Computed values

With PBEsol, we obtain for the Ag2InY3 (101) surface in P4/mmm, no. 123 (6.8 Å thick film) an E_vac − E_F of 3.5 eV.
Calculations on ordered Ni4PdAl0.5Ga2.5 in I4/mmm, no. 139 with PBEsol yield a density of states N(E) averaged over approximately E_F ± 0.4 eV of 0.426 states/eV per atom and an alloy formation enthalpy from the P4/mmm parent compounds Ni4PdAl3 and Ni4PdGa3 of -2.254 meV atom⁻¹.
Calculations on a 2D sheet of SSe3SnTi with r2SCAN yield a lattice constant a of 3.647 angstrom, a lattice constant b of 12.97 angstrom and a vertical height h between the lowest and highest atoms of 3.130 angstrom.
Calculations on Rh5Te8 in P-3m1, no. 164 with revTPSS yield a density of states N(E) averaged over approximately E_F ± 0.4 eV of 0.556 states/eV per atom.
Calculations on the AlNbNiRu (100) surface in I-4m2, no. 119 (6.0 Å thick film) with r2SCAN yield an average nearest-neighbor distance ⟨d_NN⟩ of 2.551 angstrom, a distance between the top and bottom atomic planes of the slab of 4.171 angstrom and a minimum interatomic distance of 2.466 angstrom.
Calculations on a 2D sheet of ordered MoSe0.5S1.5 in Pm, no. 6 (N = 2 layers) with rev-vdW-DF2 (remark: doubtful) yield an ionization potential of 5.9 eV.
Calculations on ordered CdS0.4Te0.6 in Imm2, no. 44 with PBEsol yield a theoretical direct gap E_g,dir of 0.301 eV.
Calculations on the Ru4Ti5Zn (101) surface in P4/mmm, no. 123 (9.0 Å thick film) with r2SCAN yield a surface energy of 2.8 J/m².
With PET-OMat-S+D3(BJ) (machine-learned potential), we obtain for a neutral Al-on-As antisite (site 6 of 7) in Ga3Al5As7Sb in Cm (32-atom cell, from the pure elements) a defect formation energy of 3.5 eV.
With PBEsol, we obtain for the In5La6Zn (010) surface in Cmmm, no. 65 (16.4 Å thick film) (remark: doubtful: the cells may differ in a second way, such as a distortion that only some of them made, so their differences needn't come from the stated change) a density of states N(E) averaged over approximately E_F ± 0.2 eV of 0.730 states/eV per atom.
With r2SCAN+SOC, we obtain for P substituting for C (next to 4 Si) in Ge3Si11C2 in P1 (1 in 4) (remark: doubtful: it includes the strain energy of another functional's geometry) a substitution energy E_sub of -1.4 eV.
Calculations on a neutral Ni antisite on the Co site (Ni_Co) in B2Co8NiSi4 in I-42m, no. 121 (30-atom host supercell) with PBEsol yield a density of states N(E) averaged over approximately E_F ± 0.4 eV of 0.804 states/eV per atom.
Calculations on the Pt5Zn (101) surface in P4/mmm, no. 123 (10.7 Å thick film) with HSE06 yield a theoretical VBM–CBM gap of 0.0 eV.
Calculations on the (110) surface of TiPd in P4/mmm (3.9 Å film) with r2SCAN yield an E_vac − E_F of 3.9 eV.
With HSE06, we obtain for the MgNi2Sc3 (110) surface in P4/mmm, no. 123 (4.4 Å thick film) a density of states N(E) averaged over approximately E_F ± 0.2 eV of 0.620 states/eV per atom.
Calculations on Al4V5 in I4/mmm, no. 139 with HSE06 yield a density of states N(E) averaged over approximately E_F ± 0.2 eV of 0.379 states/eV per atom.
With MACE-MPA-0 (machine-learned potential), we obtain for BaCu2P2 in I4/mmm, no. 139 (remark: without LO-TO splitting) a highest phonon wavenumber at q = 0 (without LO–TO splitting) of 237 cm-1.
With optB88-vdW, we obtain for the InMgPt (100) surface in I4mm, no. 107 (13.9 Å thick film) a density of states N(E) averaged over approximately E_F ± 0.2 eV of 0.271 states/eV per atom.
Calculations on the neutral N self-interstitial (N_i) in ordered Sc0.625In0.375N in Fmm2, no. 42 (48-atom host supercell) with HISS yield a theoretical widest band gap in the vicinity of the Fermi level of 2.172 eV, a theoretical HOMO-LUMO energy gap ΔE_HL of 2.172 eV, a total spin magnetic moment of the cell of 1 μB and a maximum local spin moment of 0.228 μB.
With BLYP, we obtain for a Sr dopant on a Ti site (Sr_Ti) in δ′-dititanium nitride (substitution level 1/20) a density of states N(E) averaged over approximately E_F ± 0.4 eV of 0.609 states/eV per atom.
Calculations on AlSiSrZn2 in I4mm, no. 107 with PBEsol (remark: without LO-TO splitting) yield a highest phonon wavenumber at q = 0 (without LO–TO splitting) of 374 cm-1.
Calculations on an I dopant on a S site (I_S) (site 3 of 7) in S7TaTeW3 in P1, no. 1 (substitution level 1/14) with r2SCAN+D3(BJ) yield a lattice constant a of 3.270 angstrom, a lattice constant b of 5.646 angstrom, a unit-cell parameter c of 13.26 angstrom, an avg. dopant–NN distance (3 neighbors) of 2.762 angstrom and a volumetric strain based on volume per atom of 3.201 %.
Calculations on Cd substituting for Pd in PdTl2 in I4/mcm (1 in 8) with r2SCAN yield a substitution energy E_sub of 0.8 eV.
With mBEEF, we obtain for S substituting for Te (site 4 of 4) in Mo3VSe4Te4 in P3m1 (25% S) a theoretical HOMO-LUMO energy gap ΔE_HL of 0.000 eV.